{"compound": "HCOOH adsorbed on chlorinated monoclinic HfO2(-111), with 2.3 terminal Cl and 6.9 bridging Cl per nm²", "system": "coverage 0.76 per nm², intact", "method": "r2SCAN+rVV10", "length of the shortest adsorbate-to-surface O-Hf bond [angstrom]": 2.31, "shortest H···Cl hydrogen-bond distance (adsorbate O-H donor) [angstrom]": 2.06, "largest Δr(C–O) upon adsorption [angstrom]": -0.048, "largest Δr(O–H) upon adsorption [angstrom]": 0.030, "largest Δr(C–H) upon adsorption [angstrom]": -0.005}